Formula & Symmetry & Theory & m$_e$* [m_0] \\
\hline
MoSeTe & R3m & DFT (LDA) & 0.49 \\
Al$_4$BAs$_5$ & Imm2, #44 & DFT-PBEsol & 0.31 \\
TiZr2SiO8 & C2/m & optB88-vdW & 1.03 \\
yttrium niobate (YNbO$_4$) & P2/c, #13 & DFT (LDA) & 1.76 \\